DFT results

harmonic transition-state theory on RPBE//rev-vdW-DF2 predicts that the reaction CH3CH(CH3)OH* → CH3CH(CH3)O* + H* on Ru(0001) precovered with 2.5 acac per nm² (1.59 nm² cell, acac: acetylacetonate) (remark: the barrier may be too high, as the path starts above the reactants' lowest state; may be too fast, as any rise to the separated fragments isn't counted; the reactant is unbound in this method, so this means little) has a decadic logarithm of the forward rate coefficient in s⁻¹ at 200 °C of 4.1, a decadic logarithm of the forward rate coefficient in s⁻¹ at 300 °C of 5.8 and a decadic logarithm of the forward rate coefficient in s⁻¹ at 400 °C of 6.9.
ωB97X-D3(BJ) gives gaseous Ga(CH3O)2F a magnitude of the dipole moment of 0.44 D.